Calculated properties

Task: estimate the HSE06 result for SbB₂O₂F₅ [P-1, #2].
Answer: computed energy band gap 6.6 eV

Task: estimate the r2SCAN+rVV10 result for V2MoS6 [P63/mmc] (no spin).
Answer: computed energy band gap 0.0 eV

Task: estimate the r²SCAN result for potassium dysprosium fluoride (K₃DyF₆) [P6₃/mmc, #194] (remark: 4f levels left out).
Answer: computed energy band gap 4.9 eV

Q: What does r²SCAN give for gallium molybdenum oxide (Ga₂MoO₆) [P6₃/mmc, #194]?
A: The computed energy band gap is 3.3 eV.

Task: estimate the r²SCAN result for NaLiCuOF₂ [Amm2, #38].
Answer: computed energy band gap 0.0 eV

Task: estimate the HSE06 result for silver tin telluride (Ag₂SnTe₃) [Immm, #71].
Answer: computed energy band gap 0.0 eV
Experimentally, Ag2SnTe3 (phase not stated) has a band gap of 0.08 eV (thermal gap, transport).

Q: What does r²SCAN give for lanthanum monosilicide [Cmcm, #63] (non-spin-polarized)?
A: The computed energy band gap is 0.0 eV.
In the lab, LaSi (Pnma) shows a band gap of 0 eV (metallic, no gap).

Q: What does G0W0 with spin-orbit coupling give for PbTiO3 [Pcca]?
A: The computed energy band gap is 4.2 eV.

Q: What does r2SCAN+rVV10 give for ScGaSb2 [Cmcm]?
A: The computed energy band gap is 0.0 eV.

Q: What does HSE06 give for sodium iron chromium sulfide (NaFeCr₄S₈) [F-43m, #216]?
A: The computed energy band gap is 1.6 eV.

Task: estimate the HSE06+D3 result for vanadium(II) selenide [P6₃/mmc, #194].
Answer: computed energy band gap 2.6 eV

Task: estimate the HSE06 result for MgZnTe2 [Pna21].
Answer: computed energy band gap 2.7 eV

Q: What does r²SCAN give for bismuth orthoniobate [P3, #143]?
A: The computed energy band gap is 3.2 eV.
In the lab, BiNbO4 (phase not stated) shows a band gap of 2.6 eV.

Task: estimate the r2SCAN+rVV10 result for silver(II) chloride [C2/m, #12].
Answer: computed energy band gap 0.4 eV

Task: estimate the r²SCAN result for barium yttrium tungsten telluride (BaY₂WTe₆) [Pm, #6].
Answer: computed energy band gap 0.0 eV

Q: What does r²SCAN give for Sr2ZrSe4 [P63/mmc]?
A: The computed energy band gap is 0.1 eV.